Computed values

Within r2SCAN+D3(BJ), rhenium substituting for copper in orthorhombic SrCuO2 (1 out of 8) is found to have an average DOS within approximately ±0.4 eV of the Fermi level of 0.131 states/eV per atom, an electron spin polarization in an energy window around E_F of -9.88 %, a M_tot per cell of 2.026 μ_B and a largest atomic spin magnetic moment of 0.512 μ_B. tetragonal VRh3Ga2 (P4/mmm) was studied in HSE06 hybrid DFT, where its average DOS within approximately ±0.4 eV of the Fermi level equals 0.369 states/eV per atom. Within r2SCAN-L, Co2PdCuO (P4/mmm) is found to have an average DOS within approximately ±0.4 eV of the Fermi level of 0.885 states/eV per atom, an electron spin polarization in an energy window around E_F of -70.48 % and a largest atomic spin magnetic moment of 1.327 μ_B. Within DFT (PBEsol), a neutral oxygen monovacancy (4-fold site) in monoclinic FeB2O4 (C2/c) (28-atom host supercell) (remark: not the ground state) is found to have an average DOS within approximately ±0.4 eV of the Fermi level of 0.164 states/eV per atom, an electron spin polarization in an energy window around E_F of -92.32 %, a M_tot per cell of 14 μ_B and a largest atomic spin magnetic moment of 3.371 μ_B. Within DFT (PBEsol), a neutral In vacancy in Ta3InB2 (P63/mmc) (36-atom cell) is found to have an average DOS within approximately ±0.4 eV of the Fermi level of 0.416 states/eV per atom. tetragonal Ca2RhPd3Ge4 (P-4m2) was studied in DFT (PBEsol), where its average DOS within approximately ±0.4 eV of the Fermi level equals 0.444 states/eV per atom, its polycrystalline shear modulus in the Voigt-Reuss-Hill approximation equals 38.34 GPa, its Hill-averaged Young's modulus equals 103.1 GPa, its stiffness matrix element C11 equals 149.5 GPa, its stiffness matrix element C12 equals 70.49 GPa and its stiffness matrix element C13 equals 102.3 GPa. Y8As4PSe3 (R-3m) was studied in optPBE-vdW, where its average DOS within approximately ±0.4 eV of the Fermi level equals 0.303 states/eV per atom. Within r2SCAN meta-GGA, ScFeRuCP (Cmc21) is found to have an average DOS within approximately ±0.4 eV of the Fermi level of 0.460 states/eV per atom and a mixing enthalpy with respect to Cmcm ScFe2CP and Cmcm ScRu2CP of 15.15 meV atom⁻¹. Within r2SCAN meta-GGA, bismuth substituting for gallium (site 1 of 3) in rhombohedral FeGa (R-3m) (1 out of 13) is found to have an average DOS within approximately ±0.4 eV of the Fermi level of 0.499 states/eV per atom, an electron spin polarization in an energy window around E_F of -56.28 %, a M_tot per cell of 29.23 μ_B and a largest atomic spin magnetic moment of 2.605 μ_B. Lead substituting for arsenic (5-fold site) in orthorhombic Ba2Ag4SbAs3 (C222) (1 out of 9) was studied in N12, where its average DOS within approximately ±0.4 eV of the Fermi level equals 0.348 states/eV per atom. Within rVV10, cubic NbIrNi4 (F-43m) is found to have an average DOS within approximately ±0.4 eV of the Fermi level of 1.108 states/eV per atom. orthorhombic Hf2ZrCo2Si3 (Cmcm) was studied in DFT (PBEsol), where its average DOS within approximately ±0.4 eV of the Fermi level equals 0.736 states/eV per atom. In2GaAsSb2 (F222) was studied in r2SCAN meta-GGA, where its average DOS within approximately ±0.4 eV of the Fermi level equals 0.399 states/eV per atom. Within HSE03, monoclinic GeSi3C (Cm) is found to have an average DOS within approximately ±0.4 eV of the Fermi level of 0.062 states/eV per atom. As substituting for Ir in L12 TiIr3 (Pm-3m) (1 in 24) was studied in vdW-DF2, where its average DOS within approximately ±0.4 eV of the Fermi level equals 0.620 states/eV per atom. monoclinic Ge5Si3C6 (Cm) was studied in GFN1-xTB (tight binding), where its average DOS within approximately ±0.4 eV of the Fermi level equals 0.123 states/eV per atom. Within r2SCAN meta-GGA, zinc substituting for hafnium in delta-HfN (1 out of 16) is found to have an average DOS within approximately ±0.4 eV of the Fermi level of 0.280 states/eV per atom. tetragonal Zr4NiBi2 (I4/mcm) was studied in DFT-LDA, where its average DOS within approximately ±0.4 eV of the Fermi level equals 1.035 states/eV per atom. Within optPBE-vdW, indium substituting for germanium (site 2 of 2) in rhombohedral Ge2Si5C5Sn2 (R3m) (1 out of 6) is found to have an average DOS within approximately ±0.4 eV of the Fermi level of 0.166 states/eV per atom. hexagonal Ti4InSnC2 (P-6m2) was studied in r2SCAN meta-GGA, where its average DOS within approximately ±0.4 eV of the Fermi level equals 0.406 states/eV per atom. Within HSE06 hybrid DFT, carbon substituting for boron in monoclinic YRh2NiB (P2/m) (1 out of 6) is found to have an average DOS within approximately ±0.4 eV of the Fermi level of 0.216 states/eV per atom. Within DFT-LDA, chlorine substituting for oxygen in rhombohedral Sr2MgRhO6 (R-3) (1 out of 18) (remark: not the ground state) is found to have an average DOS within approximately ±0.4 eV of the Fermi level of 0.634 states/eV per atom, an electron spin polarization in an energy window around E_F of -1.42 %, a M_tot per cell of 1.356 μ_B and a largest atomic spin magnetic moment of 0.407 μ_B. Within DFT (PBEsol), antimony substituting for silicon in trigonal Al5Si (P31m) (1 out of 12) is found to have an average DOS within approximately ±0.4 eV of the Fermi level of 0.432 states/eV per atom. tetragonal Ti12ZnGa3 (P4/mmm) was studied in r2SCAN+SOC, where its average DOS within approximately ±0.4 eV of the Fermi level equals 1.067 states/eV per atom.